DFT results

## PdInSn (R3m)
PBEsol+DMFT results
largest lasting moment of a d shell in the paramagnet: 0.000 μB
largest instantaneous moment of a d shell: 0.656 μB
mass enhancement of the quasiparticles: 1.006

## Co₆IrGe₄ (P3m1)
PBEsol+DMFT results
largest lasting moment of a d shell in the paramagnet: 0.785 μB
largest instantaneous moment of a d shell: 1.597 μB
mass enhancement of the quasiparticles: 1.746

## HfTaNbWC₄ (Cm), -1.5% uniaxial strain parallel to [001]
PBEsol+DMFT results
largest lasting moment of a d shell in the paramagnet: 0.056 μB
largest instantaneous moment of a d shell: 1.655 μB
mass enhancement of the quasiparticles: 1.016

## Ru₂BiO₆ (P-31m), (0001) in-plane biaxial strain of +3%
PBEsol+DMFT results
largest lasting moment of a d shell in the paramagnet: 1.371 μB
largest instantaneous moment of a d shell: 2.012 μB
mass enhancement of the quasiparticles: 2.861

## CaZnTi₄O₈ (Amm2)
PBEsol+DMFT results
largest lasting moment of a d shell in the paramagnet: 0.321 μB
largest instantaneous moment of a d shell: 1.379 μB
mass enhancement of the quasiparticles: 1.494

## Co₂Pd₂Pt (I4mm)
PBEsol+DMFT results
largest lasting moment of a d shell in the paramagnet: 1.469 μB
largest instantaneous moment of a d shell: 1.860 μB
mass enhancement of the quasiparticles: 3.083

## CuIF₆ (R-3)
PBEsol+DMFT results
largest lasting moment of a d shell in the paramagnet: 0.000 μB
largest instantaneous moment of a d shell: 0.236 μB

## B20 cobalt monosilicide (P2₁3)
PBEsol+DMFT results
largest lasting moment of a d shell in the paramagnet: 0.080 μB
largest instantaneous moment of a d shell: 1.314 μB
mass enhancement of the quasiparticles: 1.283